* monoclinic hafnium oxide (space group P21/c, No. 14), hydrogen interstitial defect, charge 0, spin 1/2, about C1 symmetry, nucleus: O with 4 Hf at 2.14 to 2.26 Å, 2.47 Å from the atom with the most spin: r2SCAN on HSE06 geometries (remark: this charge is never the stable one; in a test radical the isotropic part was over 25% off the all-electron value) isotropic ¹⁷O HFCC -9.56 MHz, ¹⁷O anisotropic hfi parameter (A∥ − a)/2 -4.51 MHz
* alpha-quartz silica, chromium on the silicon site, charge 0, spin 1, about C2 symmetry, nucleus: O with 2 Si at 1.61 Å, 4.04 Å from the atom with the most spin, mean of 2 alike: PBEsol on HSE06 geometries isotropic ¹⁷O HFCC -0.95 MHz, ¹⁷O anisotropic hfi parameter (A∥ − a)/2 -0.24 MHz, ¹⁷O quadrupole coupling constant -5.03 MHz, Voronoi spin population of the atom 0.001 electrons